crystal & symmetry & system & functional & result \\
\hline
tetragonal Pb$_2$ZrTiO$_6$ (PZT 50/50) & P4mm & -3.6% biaxial strain in the (110) plane & PBEsol & lattice constant a 5.607 Å; length of lattice vector c 4.118 Å; calculated density 8.347 g cm⁻³; mean nearest-neighbor separation 2.025 Å; smallest first-neighbour distance of zirconium 1.963 Å; maximum distance from Zr to its first-shell neighbors 2.155 Å \\
FePtPdNi & Pmmm & +1.2% biaxial strain in the (010) plane & PBE & lattice constant a 3.711 Å; lattice parameter b 3.793 Å; length of lattice vector c 3.917 Å; calculated density 12.53 g cm⁻³; mean nearest-neighbor separation 2.653 Å; smallest first-neighbour distance of platinum 2.653 Å \\